compound & case & functional & remark & ΔE vs. wurtzite (B4) [meV per formula unit] \\
\hline
zinc blende AlN with Hf on 4.17% of the cation sites and C on 4.17% of the anion sites & stress-free, one quasi-random Al46Hf2C2N46 cell & DFT (PBEsol) & not checked against measurements & 54.2 \\